cubic O₂Si in Pn3̄m, no. 224 by r²SCAN → formation energy -2.68 eV/atom; vs experiment: O2Si (α-tridymite): formation enthalpy = -3.1406 eV/atom (298 K)
rhombohedral AlHf₂N in R3̄m, no. 166 by r²SCAN → formation energy -1.10 eV/atom
AlO₃Sc perovskite by r²SCAN → formation energy -3.57 eV/atom